First-principles data

When interstitial Ga (Ga_i) in monoclinic Ga2O3 (spin magnetic moments of 0 and 1 μB in charge states +3 and +2, respectively) is calculated with DD-r²SCAN (remark: one charge is never the lowest (negative U); such values missed their lab check), the lattice relaxation energy in charge state +3, starting from the relaxed structure of charge state +2 is 1.76 eV, the dimensionless Huang–Rhys coupling constant S for the defect relaxing in charge state +3 from its charge +2 geometry is 45, the effective vibrational energy ħΩ of the charge +3 state along the +3/+2 configuration coordinate is 35 meV and the effective vibrational energy ħΩ of the charge +2 state along the +3/+2 configuration coordinate is 38 meV.